ordered Zr₅Al₀.₅Ga₀.₅Sn₃ [P3̄1m]
functional: r2SCAN+rVV10
density of states within about 0.4 eV of the Fermi level: 0.569 states/eV per atom

Co₂NiPtB₂ [Fmm2]
functional: GGA-PBE
remark: doubtful: the average over energy may be far from the value at the Fermi level itself, and can even change the other way
density of states within about 0.4 eV of the Fermi level: 0.855 states/eV per atom
spin polarisation near the Fermi level: -32.34 %

SnSb₂Se₂Te₂ [R3̄m], Bi dopant on a Sn site, 1 in 4
functional: GGA-PBEsol
density of states within about 0.4 eV of the Fermi level: 0.441 states/eV per atom

CuAl₃ [P3̄m1], Ge dopant on an Al site (next to 9 Al and 3 Cu), 1 in 27
functional: GGA-PBEsol
density of states within about 0.4 eV of the Fermi level: 0.320 states/eV per atom

Pt2CuAl [P4/mmm], Ge substituting for Al, 1 in 8
functional: BLYP
density of states within about 0.4 eV of the Fermi level: 0.204 states/eV per atom

Co₄Ni₃Cu₅ [Pmm2]
functional: GGA-PBE
density of states within about 0.4 eV of the Fermi level: 1.034 states/eV per atom
spin polarisation near the Fermi level: -61.20 %
largest spin moment on one atom: 1.742 μB

ZrMoTe₄ [P2₁/m], neutral Te vacancy defect (site 4 of 4), 24-atom cell
functional: LDA
density of states within about 0.4 eV of the Fermi level: 0.483 states/eV per atom

Ti₃Ta₃Ru₄Cu₂ [P3̄m1]
functional: GGA-PBE
density of states within about 0.4 eV of the Fermi level: 0.621 states/eV per atom

ordered Sn₀.₅Si₀.₁₂₅Ge₀.₃₇₅ [P3m1], under +3% of biaxial strain in the (0001) plane (on the ordered crystal's own axes)
functional: GGA-PBEsol
density of states within about 0.4 eV of the Fermi level: 0.140 states/eV per atom

NbWMo₂S₈ [Pmm2], neutral S vacancy defect (site 1 of 4), 24-atom cell
functional: GFN1-xTB (tight binding)
density of states within about 0.4 eV of the Fermi level: 0.404 states/eV per atom

AuAgIn [F4̄3m]
functional: GGA-PBEsol
remark: doubtful
density of states within about 0.4 eV of the Fermi level: 0.364 states/eV per atom

ordered W₀.₂₅Mo₀.₇₅N [P3̄m1], O dopant on a N site (next to 6 Mo), 25% O
functional: r²SCAN
density of states within about 0.4 eV of the Fermi level: 0.499 states/eV per atom